First-principles data

LAK ΔSCF on r²SCAN geometries predicts that a Zn atom (with a share of the trapped electrons; neighbours O at 2.06 and 2.08 Å; nearest metal Zn at 2.53 Å; 1.34 Å from the defect) at an O vacancy holding one H (charge -1; as H on metal; the missing O was bonded to 2 Ga and 2 Zn; nearest metals Zn at 1.3 Å, Zn at 1.6 Å, Ga at 2.3 Å, In at 2.8 Å and Ga at 3.2 Å) in a-InGaZnO4 (cooling rate 3 K/ps) (remark: not checked against measurements; a learned potential made the glass; it may ionize in a larger cell; metals trap two of the electrons, and in HSE06 such forms are almost never as stable as charge +1; without the cell's charged background, about 0.2 eV higher per unit of positive charge) has a Zn 2p chemical shift in binding energy, referenced to the average of all Zn sites in the defect-free film of 0.00 eV.

rev-vdW-DF2 with HSE06 band edges predicts that a Sb-on-Si substitution in beta-Si3N4 (atoms exchanged with reservoirs of the pure elements) (remark: not converged with the cell's size; not checked against measurements) has a formation energy (E_F = E_g/2) of 6.36 eV and a favoured charge state with the Fermi energy at the middle of the band gap of -1 e.

DD-PBE0 on HSE06 geometries gives interstitial Hf in monoclinic HfO2 (space group P21/c, monoclinic) (charge +1, spin 1/2, about C1 symmetry, nucleus: Hf with 7 O at 2.11 to 2.26 Å and 1 Hf at 2.72 Å, 2.72 Å from the atom with the most spin) a local spin population from Voronoi analysis of 0.260 electrons.

optB88-vdW//rev-vdW-DF2 gives CH2CHCHC(ads) → CHCHCHC(ads) + H(ads) on Al-terminated γ-TiAl(110) (remark: not checked against measurements) a ΔE of reaction with adsorbates at infinite separation of -0.66 eV.

r2SCAN predicts that interstitial O in amorphous In-Zn oxide (In:Zn = 5:1) (charge 0, as a peroxide ion, with O bonded to Zn at 2.05 Å, In at 2.30 Å, In at 2.37 Å, and O bonded to In at 2.12 Å, In at 2.23 Å, In at 2.39 Å) (remark: a learned potential made the glass) has an O–O bond length of 1.499 Å, a highest local vibrational mode frequency of the defect (harmonic, frozen host) of 855 cm⁻¹ and a mean Bader charge on those oxygen atoms of -0.73 e.

B3LYP-D4/C-PCM gives the first transition state in the aqueous cleavage of the Ti-N bond of Ti(NH2)3-NHTi(NH2)3 (a cluster model of a nitrogen-rich nitride of Ti) by F⁻ (3 further explicit waters, etchant at 1 mol/L, a path on which the metal first binds the new group; at this point: Ti-F forms) a r(Ti–N_leaving) of 2.125 Å, a magnitude of the imaginary wavenumber of 70 cm⁻¹, a r(Ti–F, forming) of 3.085 Å and an angle between the incoming and leaving groups at the reaction center of 96 deg.

harmonic transition-state theory on RPBE//rev-vdW-DF2 gives the reaction Rh(acac)(CO)2* → Rh(CH3C(O)CHC(CH2)O)(CO)2* + H* on Rh(111) precovered with 1.3 acac per nm² (1.57 nm² cell, acac: acetylacetonate) (remark: may be too fast, as any rise to the separated fragments isn't counted) a log10 of the forward rate coefficient in s⁻¹ at 200 °C of 7.4, a log10 of the forward rate coefficient in s⁻¹ at 300 °C of 8.3, a log10 of the forward rate coefficient in s⁻¹ at 400 °C of 9.0 and a log₁₀ of the reaction probability per gas-surface collision at 300 °C, without blocking by the layer of -10.0.

ωB97M(2)//PBE0-D3(BJ) predicts that the gas-phase reaction SnH3(OiPr) → SnH3(OH) + propene (remark: not checked against measurements) has a one-step activation enthalpy at 298 K of 251.9 kJ mol⁻¹.

r²SCAN+rVV10 gives the reaction H* + H* → H2(g) (recombinative desorption) at two neighbouring top atoms (Ga-H and Ga-H) on H-covered GaN(0001), with one Al atom in the nearest like top site that isn't bonded to the site (3/4 ML H, 1.05 nm² supercell) (remark: this method missed its lab check on barriers) an activation energy E_a of 2.54 eV and an energy barrier of the reverse surface reaction, from adsorbed products of 0.38 eV.

rev-vdW-DF2 predicts that the reaction SiH* → H* + Si* on Si-terminated MnP-type RhSi(011) (axes b < a < c) has a breaking Si-H bond distance at the TS of 1.58 Å, a rigid-slab imaginary frequency at the first-order saddle point, given as a positive number of 518 cm⁻¹, a net Bader charge on the adsorbate in the activated complex of 0.27 e and a zero-point energy correction to the forward activation energy of -0.05 eV.

optB88-vdW//r²SCAN+rVV10 predicts that the reaction Mo(NtBu)2(NMe2)2 → Mo(NtBu)(NMe2)2* + NtBu* (Mo(NtBu)2(NMe2)2 = bis(tert-butylimido)bis(dimethylamido)molybdenum) at a full inhibitor layer of (dimethylamino)trimethylsilane (bound by SiMe3(NMe2) → SiC5H14N* + ½ H2; 2.0 per nm²) on clean Mo(110) (1.54 nm² periodic slab model) (remark: not checked against measurements; from a constrained structure, not a true saddle; its electronic state is in doubt; the inhibitors move aside, over an unknown barrier) has a saddle-point energy relative to the isolated reactants of 3.15 eV, an activation barrier from the adsorbed state of 4.39 eV and a transition-state destabilization by the inhibitor (positive if raised), inhibited minus uninhibited surface at their respective best sites of 7.37 eV.

RPBE on rescaled r²SCAN geometries predicts that an interstitial nitrogen atom paired with a substitutional phosphorus atom on the copper site in Cu (space group Fm-3m, cubic) (108 atoms in the defect-free supercell) (remark: not checked against measurements) has a binding energy of the lowest-energy configuration found (positive = attractive) of 0.513 eV.

ωB97M-V//ωB97X-D3(BJ) predicts that the reaction Ni(CO)2(g) + e⁻ → Ni(CO)⁺(g) + CO(g) + 2e⁻ (remark: not checked against measurements; unsure, as CCSD(T) disagrees) has a thermochemical threshold at 0 K of 8.81 eV.

detailed balance with unit sticking on optB88-vdW//rev-vdW-DF2 gives N2 on Ru(10-15) (remark: the same calculation in rev-vdW-DF2 missed its lab check on binding energies) a log10 of the thermal desorption rate constant k_des in s⁻¹ at 200 °C of 7.4, a log10 of the thermal desorption rate constant k_des in s⁻¹ at 300 °C of 9.0 and a log10 of the thermal desorption rate constant k_des in s⁻¹ at 400 °C of 10.1.

HSE06 gives an O vacancy with two H inside, in amorphous InGaZnO (cation ratio In:Ga:Zn = 1:3:2) (remark: a learned potential made the glass; not checked against measurements; the RPA puts such levels lower in energy) a standard deviation of the (+2/0) charge transition level over sites of 0.23 eV and a site-to-site standard deviation of the +2/0 thermodynamic transition level, allowing any energy-lowering hop in each charge state of 0.34 eV.

HSE06 gives an O vacancy with added H and F near the interface of amorphous HfO2 on amorphous InGa3Zn2O8 (0.7 Å into the amorphous InGa3Zn2O8 from interface 1) (remark: one site in one model; one charge is only metastable; the glass itself may hold the carrier; the passivant doesn't stay bonded at the defect; this method missed its lab check) a +2/0 CTL referenced to the VBM of amorphous InGa3Zn2O8 of 3.16 eV.

DD-PBE0 on HSE06 geometries gives C on Si's site next to P on Si's site in alpha-quartz SiO2 (space group P3221) (charge 0, spin 1/2, about C1 symmetry) (remark: this charge is never the stable one) an integrated spin density summed over all C sites of 0.68 electrons, an integrated spin density summed over all O sites of 0.30 electrons, an integrated spin density summed over all P sites of 0.00 electrons and an integrated spin density summed over all Si sites of 0.02 electrons.

B3LYP-D4/C-PCM gives the second transition state in the aqueous cleavage of the Si-H bond of Si(OSiH3)2(SiH3)-H (a cluster model of silicon's native oxide) by F⁻ (3 further explicit waters, etchant at 1 mol/L, associative path; at this point: Si-H breaks and H transfer) a r(Si–H_leaving) of 2.166 Å and a magnitude of the imaginary wavenumber of 656 cm⁻¹.

transition-state theory on r²SCAN+rVV10 predicts that the reaction Si-CH3 + H2 → Si-H + CH4 of one molecule with one Si-CH3 bond in organosilicate glass (SiCOH) with CH3/Si = 1/3 (Si30C10O55H30 model) (1.83 Å bond selected for a low-energy activated complex, first shell of 3 O and 1 C for the attacked Si, 3 H and 1 Si for the leaving C, Si–C–neighbor angles 107°, 112°, 113°) (remark: not checked against measurements; the glass is a bond-switching model; other bonds change too; no tunnelling or back reaction) has a log₁₀(k_0/s⁻¹) at 25 °C, with the zero-point term absorbed into the prefactor k_0 of 8.1, a log10 of the reaction rate constant k in s⁻¹ at 400 °C, starting from the molecular precursor state beside the bond of -13.6, a lg r at 400 °C (reaction frequency r per bond in s⁻¹, gas uptake equilibrated at 1 bar) of -15.1, a log₁₀(k_0/s⁻¹) at 400 °C, with the zero-point term absorbed into the prefactor k_0 of 8.2, a log10 of the reaction rate constant k in s⁻¹ at 900 °C, starting from the molecular precursor state beside the bond of -4.4 and a lg r at 900 °C (reaction frequency r per bond in s⁻¹, gas uptake equilibrated at 1 bar) of -5.8.

r²SCAN-D4//ωB97X-D3(BJ) predicts that the splitting of a free SiCl3I molecule into neutral SiCl3 and I fragments (remark: not checked against measurements) has a bond strength (BDE, 0 K) of 2.96 eV.

r²SCAN+rVV10 gives (1-ethyl-1,4-cyclohexadiene)(ethylbenzene)ruthenium adsorbed on a full inhibitor layer of bis(dimethylamino)dimethylsilane (bound by SiMe2(NMe2)2 → SiC4H12N* + C2H6N*; 1.1 per nm²) on clean TiN(100) (1.78 nm² periodic slab model) (remark: not checked against measurements; its electronic state is in doubt) a molecular adsorption energy (negative if bound) of -0.82 eV.

ωB97M-V//ωB97X-D3(BJ) predicts that the gas-phase dissociation W(CF3)Cl5⁺ → W(CF3)Cl4 + Cl⁺ (remark: not checked against measurements) has a ΔE of dissociation at 0 K of 5.65 eV.

transition-state theory on rev-vdW-DF2//r²SCAN+rVV10 predicts that the reaction Hacac → C5H7O2* + H* (by C-H scission; Hacac = acetylacetone (enol)) on disordered RuO2/Ru(0001) with 3.8 OH nm⁻², a stand-in for ruthenium's native oxide (at a gas pressure of 10 Pa, in a 1.57 nm² simulation cell) (remark: this method missed its lab check on sticking probabilities; a structure isn't fully relaxed; its electronic state is in doubt; one patch of a glass that a learned potential made; the path was followed in a higher electronic state; with estimated vibrations) has a log10 of the rate constant from the adsorbed state in s⁻¹ at 250 °C of 5.3.

PBEsol on rescaled r²SCAN geometries predicts that an excess oxygen atom in a-Ta4N (in one cell, at the highest saddle of the easiest endless path, with nearby atoms Ta 2.02, Ta 2.05, Ta 2.08, Ta 2.09 Å away, without zero-point energy) (remark: not checked against measurements; for H in metallic glasses such barriers are mostly above the measured ones; a learned potential made the glass) has a permeation activation energy E_P per atom relative to O2 gas in its triplet state of -2.52 eV.

HSE06 on r²SCAN geometries gives a Ga atom (bonded to 4 O; 3.76 Å from the defect) at an O vacancy holding one H (charge +1; as H on metal; the missing O was bonded to 1 In, 1 Ga and 1 Zn; nearest metals In at 1.8 Å, Zn at 2.5 Å, Ga at 2.6 Å, In at 3.2 Å and Zn at 3.4 Å) in a-In–Ga–Zn–O with cation ratio In:Ga:Zn = 1:1:4 (remark: such values missed their lab check; a learned potential made the glass) a ⁷¹Ga QCC (C_Q) of 16.6 MHz.

ωB97M-V/C-PCM//B3LYP-D4 predicts that the conversion of Si(OH)(CH3)(SiH3)2 and H2O to Si(OH)2(CH3)(SiH3) and SiH4 in an aqueous medium (undissociated species, c = 1 mol/L, pure H2O as implicit solvent only) (remark: checked against only a few measurements) has a ΔG_rxn at 25 °C of -121.1 kJ mol⁻¹.

r²SCAN+rVV10//rev-vdW-DF2 gives the decomposition of surface-bound B2 to 2 surface-bound boron atoms on the Ir(211) facet (remark: not checked against measurements) a ΔE of reaction with adsorbates at infinite separation of -1.43 eV.

r²SCAN-D4//ωB97X-D3(BJ) predicts that gaseous GaMe(nBu) (name: butyl(methyl)gallium) (remark: not checked against measurements) has a VIE of 6.71 eV, an adiabatic ionization energy of 5.61 eV, an EA (vertical) of 0.44 eV, an adiabatic electron affinity (AEA) of 0.96 eV and a vertical detachment energy (VDE) of the anion of 1.23 eV.

r²SCAN+rVV10 gives anatase TiO2 with 1 La for Ti and 1 V for Ti in 8 formula units (lowest arrangement found, stress-free) (remark: this method missed its lab check; the rutile cell is partly reconstructed; these methods wrongly put other TiO2 phases below rutile) a ΔE vs. rutile of -36.8 meV per formula unit.

ωB97M-V//PBE0-D3(BJ) gives the gas-phase reaction SiH3(OMe) → SiH2 + MeOH (remark: not checked against measurements) an enthalpy change of the reaction at 298 K of 308.7 kJ mol⁻¹, a Gibbs free energy of reaction at 298 K and 1 bar of 264 kJ mol⁻¹, a Gibbs free energy of reaction at 500 K and 1 bar of 233 kJ mol⁻¹ and a Gibbs free energy of reaction at 700 K and 1 bar of 203 kJ mol⁻¹.

HSE06 (relaxed in HSE06) predicts that the O-site F dopant in amorphous InGaZnO (In/Ga/Zn = 4/1/1) (O site with d(O–Ga) = 1.82 Å and d(O–In) = 2.11, 2.17 Å in the defect-free cell) (remark: a learned potential made the glass; not checked against measurements; one site in one model) has an energy change on filling the oxygen vacancy from ½F2 (charge 0 before and +1 after, Fermi level at the conduction band edge, negative if favourable) of -4.77 eV and an energy change on filling the oxygen vacancy from ½F2 (charge +2 before and +1 after, Fermi level at the conduction band edge, negative if favourable) of -4.00 eV.

HSE06 gives a Mg-on-Al substitution in wurtzite AlN (space group P63mc, hexagonal) (charge 0, spin 1/2, about C3v symmetry, nucleus: N with 3 Al at 1.91 Å and 1 Mg at 2.25 Å, with the most spin) a spin-up minus spin-down p occupation in the atom's PAW sphere of 0.435 electrons.